Computed values

clean (110) surface of tungsten, surface W atom (bonded to 10 W, and to C and O of the adsorbate; level with the adsorbate-free surface's top heavy atom; one of 2 alike) beside the adsorbed product of the step Co(C5H5)(CO)* → Co(C5H5)* + CO* (earlier: CoCp(CO)2 dissociates at its bond to CO), coverage 0.88 per nm²
functional: PBEsol ΔSCF on r2SCAN+rVV10 geometries
remark: its lab check passed, but had no case like this; the product may have lower forms
W 4f7/2 core-level binding energy (CLBE, Fermi-level reference, aligned to one measured peak): 31.28 eV
W 4f7/2 binding energy shift relative to the substrate peak: -0.11 eV